Simulation summary

Mo atom dissolved interstitially in amorphous TiO₂, net charge +4, Fermi energy at midgap, cell average over ground-state sites
functional: PBEsol on r²SCAN geometries
remark: not checked against measurements; a learned potential made the glass; charge or spin leaves the guest in some cells; an electronic state is unsure
insertion energy relative to bulk Mo: -3.28 eV
solution energy relative to a free Mo atom: -10.39 eV

TiN (Fm-3m), interstitial Cl, most stable site, Cl takes a site of N and pushes that atom out, Cl next to 6 Ti and 6 N, host N displaced off the lattice sites, Cl taken from HCl with release of H2
functional: r²SCAN
remark: not checked against measurements; the small cell strains the interstitial, raising its energy
energy of solution ΔE_sol (ZPE not included): 9.41 eV
solution energy E_sol including zero-point energy: 9.43 eV

amorphous Si4O5N2, one H2 molecule, at one cell's lowest site, centred 2.85 Å from the nearest atom of the undisturbed glass, closest contact H to O 2.72 Å
functional: rev-vdW-DF2 on r²SCAN+rVV10 geometries
remark: not checked against measurements; a learned potential made the glass
binding energy of the dissolved species in the host (free gas as zero, negative if bound): -0.12 eV

MoSi2 (I4/mmm), interstitial Au
functional: optB86b-vdW on r²SCAN geometries
remark: not checked against measurements; may not be converged with the cell's size
E_sol(Au) vs. bulk Au: 5.53 eV

a-SiC:H with 42 at.% H (modeled as Si₄₀C₄₄H₆₀), one HCl molecule, lowest-energy solute site in one amorphous cell, centred 2.29 Å from the nearest atom of the solute-free host, minimum solute–host separation r(H–C) = 1.70 Å
functional: PBE0-D3(BJ) on r²SCAN+rVV10 geometries
remark: not checked against measurements; the glass is a bond-switching model; for the intact gas, which may also react with the glass
binding energy of the dissolved species in the host (free gas as zero, negative if bound): -0.17 eV

tetragonal Ta₄N₃ (I4/mmm, No. 139), Mo substitutional on Ta, chemically ordered alloy, energetically preferred inequivalent site
functional: optB86b-vdW on r²SCAN geometries
remark: not checked against measurements
solution energy of Mo relative to bulk Mo and bulk Ta: 0.99 eV

an extra Cu atom in amorphous La2Si2O7, charge +2, Fermi level at mid-gap, mean over cells' lowest sites
functional: PBEsol on r²SCAN geometries
remark: not checked against measurements; a learned potential made the glass
insertion energy relative to bulk Cu: 1.66 eV
solution energy relative to a free Cu atom: -2.41 eV

amorphous Al2O3, one H2O molecule, at one cell's lowest site, centred 1.59 Å from the nearest atom of the undisturbed glass, closest contact H to O 1.64 Å
functional: r²SCAN on r²SCAN+rVV10 geometries
remark: not checked against measurements; a learned potential made the glass; bonds of the glass change; for the intact gas, which may also react with the glass
binding energy of the dissolved species in the host (free gas as zero, negative if bound): -0.96 eV

an extra Si atom in amorphous Ta4N, relaxed from the largest voids, mean over sites
functional: PBEsol on r²SCAN geometries
remark: not checked against measurements; a learned potential made the glass
insertion energy relative to bulk Si: -1.52 eV

cubic W (Im3̄m, No. 229), H interstitial, lowest-energy site, H coordinated by 4 W, relative to gas-phase H₂
functional: r²SCAN+rVV10 on rescaled r²SCAN geometries
energy of solution ΔE_sol (ZPE not included): 0.92 eV
E_sol incl. r2SCAN ZPE: 1.05 eV

cubic RuAl (Pm3̄m, No. 221), H interstitial, most favorable position, H surrounded by 2 Ru and 2 Al atoms, with respect to H in gaseous H₂
functional: r²SCAN+rVV10 on rescaled r²SCAN geometries
remark: not checked against measurements
energy of solution ΔE_sol (ZPE not included): 0.32 eV
E_sol incl. r2SCAN ZPE: 0.43 eV

tetragonal WSi₂ (I4/mmm, No. 139), Pt substitutional on Si, chemical-potential range limited by precipitation of the pure elements or by vacancies forming spontaneously, without other compounds as competing phases
functional: r²SCAN
remark: not checked against measurements; may not be converged with the cell's size
Pt impurity formation energy in the W-rich limit, referenced to bulk Pt: 1.52 eV
Pt impurity formation energy in the Si-rich limit, referenced to bulk Pt: 1.99 eV